crystal & case & functional & result \\
\hline
gaseous RhCp(vtms)(CO) & name: carbonyl(cyclopentadienyl)(vinyltrimethylsilane)rhodium & ωB97M-V//ωB97X-D3(BJ) & C 2p share of the orbital emptied by vertical ionization 66 %; Rh 4d share of the orbital emptied by vertical ionization 25 %; O 2p share of the orbital emptied by vertical ionization 5 %; root-mean-square radius of the orbital emptied by vertical ionization 2.2 Å \\
gaseous NbF5(py) & name: pentafluoro(pyridine)niobium & ωB97M-V//ωB97X-D3(BJ) & C 2p share of the orbital emptied by vertical ionization 97 %; root-mean-square radius of the orbital emptied by vertical ionization 1.7 Å \\
gaseous TiCl3(hfac) & name: trichloro(hexafluoroacetylacetonato)titanium & ωB97M-V//ωB97X-D3(BJ) & C 2p share of the orbital emptied by vertical ionization 51 %; O 2p share of the orbital emptied by vertical ionization 34 %; Cl 3p share of the orbital emptied by vertical ionization 10 %; root-mean-square radius of the orbital emptied by vertical ionization 2.0 Å \\